[PET-OMAD-S (machine-learned potential)] Au5Cu3 in P4/mmm, tetragonal: lowest optical-branch frequency at the BZ center (negative for an imaginary mode) = 32.99 cm-1
[r2SCAN] LiRuCl6 in R-3, rhombohedral (remark: not the ground state): lowest optical-branch frequency at the BZ center (negative for an imaginary mode) = 88.97 cm-1
[r2SCAN] RuIn3 in P42/mnm, tetragonal, under +3.6% shear between [001] and [110]: lowest optical-branch frequency at the BZ center (negative for an imaginary mode) = 47.88 cm-1
[PBEsol] MgZnCd2Te4 in Cm, +3% biaxial strain in the (010) plane, other dimensions held: lowest optical-branch frequency at the BZ center (negative for an imaginary mode) = 34.30 cm-1
[PBEsol] V2GeSi3 in Amm2, orthorhombic: lowest optical-branch frequency at the BZ center (negative for an imaginary mode) = 171.5 cm-1, electron-phonon coupling constant λ = 0.230, mean free path of electrons at room temperature = 10.97 nm
[r²SCAN+D4] Ba4SeTe3 in Pmmm, orthorhombic, (001) biaxial strain, ε∥ = -2.4%, ε⊥ = 0: lowest optical-branch frequency at the BZ center (negative for an imaginary mode) = 39.98 cm-1, ⟨ε∞⟩ = 5.396, directionally averaged long-wavelength refractive index = 2.323
[r2SCAN] Cu2AlBSe4 in I-4, tetragonal, +3% strain along [001], no Poisson relaxation: lowest optical-branch frequency at the BZ center (negative for an imaginary mode) = 71.91 cm-1
[PBEsol] Cd2HgZnS4 in R3m: lowest optical-branch frequency at the BZ center (negative for an imaginary mode) = 25.10 cm-1
[r2SCAN] Cu3Ni3Sn2 in Fmmm, orthorhombic, -3% (100) biaxial strain: lowest optical-branch frequency at the BZ center (negative for an imaginary mode) = 75.41 cm-1
[rVV10] CdSnS2 in Amm2, orthorhombic, keeping the PbSnS2 lattice: lowest optical-branch frequency at the BZ center (negative for an imaginary mode) = -97.08 cm-1
[HSEsol] ZnLi3 in Pm-3m, cubic, keeping the ZnAg3 lattice: lowest optical-branch frequency at the BZ center (negative for an imaginary mode) = 188.3 cm-1
[vdW-DF3-opt1] Cs2NaTaSe4 in I-42m, tetragonal: lowest optical-branch frequency at the BZ center (negative for an imaginary mode) = 35.84 cm-1